Calculated properties

initially adsorbate-free Si(111)-(2×2) with adatoms and rest atoms, bearing 2.0 adsorbed HF per nm², removal of one surface atom as SiF(g), simulation cell with a 1.53 nm² cross-section parallel to the surface; RPBE//r2SCAN+rVV10 (remark: not checked against measurements; a rebuilt layer, which a real surface needn't reach; an upper bound); minimum removal energy over the sites sampled, any ligands coming from the surface 4.32 eV